## VHfTaSe6 (space group P3m1), +1.5% biaxial strain in the (0001) plane
optB88-vdW results
magnetization M: 0.13 μB/atom

## CaF2-type CoSi$_2$, +1.6% (001) biaxial strain, out-of-plane dimension fixed
GFN1-xTB (tight binding) results
energy relative to the unstrained structure: 7.762 meV atom⁻¹
mean in-plane stress (negative in compression): 5.295 GPa

## AuCuO2 (space group R-3m)
LAK results
remark: doubtful: it includes the strain energy of another functional's geometry
enthalpy of formation: -0.21 eV/atom

## ScSr$_2$BiO$_6$ (space group Imm2)
PBE results
volume: 14.4 Å^3/atom

## HfSi$_5$N$_8$ (space group Pm)
GFN1-xTB (tight binding) results
lowest q = 0 optical phonon frequency ν$_{opt}$ (minus sign if imaginary): 51.58 cm-1

## HfTe2, sheet, +2% biaxial strain in its plane
PET-OMat-S (machine-learned potential) results
lowest q = 0 optical phonon frequency ν$_{opt}$ (minus sign if imaginary): 53.67 cm-1

## AlGa$_2$P$_3$ (space group I$\bar{4}$m2)
PBEsol results
shear modulus (VRH average): 50.55 GPa
modulus of elasticity (Hill average): 126.7 GPa
elastic tensor component C$_{11}$: 162.3 GPa
elastic tensor component C$_{12}$: 32.23 GPa
elastic tensor component C$_{13}$: 62.20 GPa

## alpha-Sn (space group Fd$\bar{3}$m)
revPBE results
remark: doubtful
electronic density of states near the Fermi level (within about 0.2 eV): 0.085 states/eV per atom